Computed values

N12 run on Pb4SnS3Se2 in No. 139 finished: bulk modulus B0 = 52 GPa
MACE-MPA-0 (machine-learned potential) run on Mg2Hg3S2Te3 in No. 160 finished: bulk modulus B0 = 38 GPa
GGA-PBEsol run on Cr2Ir2Co2GaSi in P-4m2 finished: bulk modulus B0 = 247 GPa
PET-OMat-S (machine-learned potential) run on PtZn2Cu4 in No. 160 finished: bulk modulus B0 = 128 GPa
GGA-PBEsol run on YPd in No. 63 finished: bulk modulus B0 = 92 GPa
GGA-PBEsol run on BaPb2Te3 in No. 164 finished: bulk modulus B0 = 40 GPa
GGA-PBEsol run on Zr2AlC MAX phase in No. 194 finished: bulk modulus B0 = 132 GPa
GGA-PBEsol run on Zn2Hg2Se3S in No. 6 finished: bulk modulus B0 = 60 GPa
PET-OMat-S (machine-learned potential) run on Zr5Al2B3 in No. 166 finished: bulk modulus B0 = 99 GPa
GGA-PBEsol run on Ga4TeSe5 in No. 5 finished: bulk modulus B0 = 68 GPa
PET-OMat-S (machine-learned potential) run on Ta3MnFe2 in P4/mmm finished: bulk modulus B0 = 214 GPa
GGA-PBEsol run on Hg5STe4 in No. 44 finished: bulk modulus B0 = 44 GPa
SevenNet-0 (machine-learned potential) run on BaSrCu2S2F2 in No. 99 finished: bulk modulus B0 = 60 GPa
rVV10 run on Cd2Pb4I11Br in No. 6 finished: bulk modulus B0 = 18 GPa
PET-OMAD-S (machine-learned potential) run on YMoN2 in No. 166 finished: bulk modulus B0 = 233 GPa
GGA-PBEsol run on TiNiPtAl in No. 216 finished: bulk modulus B0 = 193 GPa